Computed values

At the r²SCAN level, Sr2HfBiO6 (C2/m) shows a formation energy from the elements of -2.8 eV/atom.
According to PBEsol, RhPdAs (P4/nmm) has a formation energy from the elements of -0.5 eV/atom.
At the PBEsol+D3(BJ) level, normal spinel Mg2SnO4 (remark: doubtful: it includes the strain energy of another functional's geometry) shows a formation energy from the elements of -2.4 eV/atom.
At the r2SCAN+D4 level, a sheet of AgBrCl (P21/m) (1 layer) shows a formation energy from the elements of -0.4 eV/atom.
According to HSE06, WMoGe2Si2 (Amm2) (remark: doubtful: it includes the strain energy of another functional's geometry) has a formation energy from the elements of -0.2 eV/atom.
At the N12 level, Ti2TaC2N (P-3m1) (remark: doubtful: it includes the strain energy of another functional's geometry) shows a formation energy from the elements of -1.1 eV/atom.
At the MACE-MPA-0 (machine-learned potential) level, MgCd2Y3Au2Ag (Amm2) shows a formation energy from the elements of -0.6 eV/atom.
At the PBEsol+D3(BJ) level, CdHg3S4 (P-43m) (remark: doubtful: it includes the strain energy of another functional's geometry) shows a formation energy from the elements of -0.4 eV/atom.